Computed values

Task: estimate the GGA-PBEsol result for nickel replacing gold in Pd2Au2Bi in P4/mbm, tetragonal (1 out of 12).
Answer: density of states within about 0.4 eV of the Fermi level 0.591 states/eV per atom and spin polarisation near the Fermi level -5.35 %

Q: What does r2SCAN+rVV10 give for Ag5Al4 in I4/mmm?
A: The volume is 16.2 Å³ per atom.